Simulation summary

Q: What does CAM-B3LYP give for BiRb$_{2}$CsF$_{6}$ (No. 146)?
A: The calculated smallest direct gap is 9.243 eV, the shear modulus (Hill average) is 9.32 GPa, the Young's modulus (Hill average) is 24.67 GPa, the elastic constant C11 is 43.30 GPa, the elastic constant C12 is 24.12 GPa and the elastic constant C13 is 16.85 GPa.